Computed values

[DFT (r2SCAN)] CaMg₄ in I4/m, no. 87: shortest Mg–Mg bond length = 2.97 Å, Ca–Mg nearest-neighbor distance = 3.37 Å
[r2SCAN+rVV10] YZrSb₂ in R3̄m, no. 166: Zr–Sb nearest-neighbor distance = 2.94 Å, Y–Sb nearest-neighbor distance = 3.05 Å
[DFT (r2SCAN)] Ag₅Au₆Ga in Immm, no. 71: Au–Ga nearest-neighbor distance = 2.77 Å, Ag–Au nearest-neighbor distance = 2.84 Å, shortest Ag–Ag bond length = 2.89 Å
[r2SCAN+rVV10] K₂Cu₂UTe₄ in C2/m, no. 12: Cu–Te nearest-neighbor distance = 2.62 Å, U–Te nearest-neighbor distance = 3.05 Å, K–Te nearest-neighbor distance = 3.47 Å
[DFT (r2SCAN)] CaZnGe₂N₄ in I4̄, no. 82: Ge–N nearest-neighbor distance = 1.85 Å, Zn–N nearest-neighbor distance = 2.12 Å, Ca–N nearest-neighbor distance = 2.31 Å
[DFT (r2SCAN)] GaAl in P-1: Ga–Al nearest-neighbor distance = 2.80 Å
[r2SCAN+rVV10] RbNaCeS3 in P21/m: Ce–S nearest-neighbor distance = 2.57 Å, Na–S nearest-neighbor distance = 2.80 Å, Rb–S nearest-neighbor distance = 3.19 Å
[r2SCAN+U+rVV10] MnGa₂Br₄Cl₄ in C2/m, no. 12: Ga–Cl nearest-neighbor distance = 2.23 Å, Ga–Br nearest-neighbor distance = 2.28 Å, Mn–Cl nearest-neighbor distance = 2.54 Å
[DFT (r2SCAN)] Ti₈FeRh₃ in P4/mmm, no. 123: Ti–Fe nearest-neighbor distance = 2.58 Å, Ti–Rh nearest-neighbor distance = 2.67 Å
[r2SCAN+rVV10] C3H4N2OS in P21/c: H–N nearest-neighbor distance = 1.02 Å, C–H nearest-neighbor distance = 1.09 Å, C–O nearest-neighbor distance = 1.24 Å, C–N nearest-neighbor distance = 1.32 Å, C–S nearest-neighbor distance = 1.75 Å
[DFT (r2SCAN)] WMnP in P2₁/m, no. 11: Mn–P nearest-neighbor distance = 2.27 Å, W–P nearest-neighbor distance = 2.43 Å
[r2SCAN+rVV10] C₃₀H₃₂N₂O₂S₂Si₂ in P1̄, no. 2: H–C nearest-neighbor distance = 1.08 Å, shortest C–C bond length = 1.22 Å, N–C nearest-neighbor distance = 1.31 Å, C–O nearest-neighbor distance = 1.35 Å, C–S nearest-neighbor distance = 1.73 Å, Si–C nearest-neighbor distance = 1.83 Å
[DFT (r2SCAN)] Sr₃MgV₂O₉ in P3̄m1, no. 164: V–O nearest-neighbor distance = 1.78 Å, Mg–O nearest-neighbor distance = 2.03 Å, Sr–O nearest-neighbor distance = 2.66 Å
[DFT (r2SCAN)] CaAu₂In₃ in Pmc2₁, no. 26: Au–In nearest-neighbor distance = 2.71 Å, Ca–Au nearest-neighbor distance = 3.08 Å
[r2SCAN+U] V₂O₃F₃ in P1, no. 1: V–O nearest-neighbor distance = 1.60 Å, V–F nearest-neighbor distance = 1.85 Å
[DFT (r2SCAN)] Sr₂CrN₃ in Cmcm, no. 63: Cr–N nearest-neighbor distance = 1.74 Å, Sr–N nearest-neighbor distance = 2.54 Å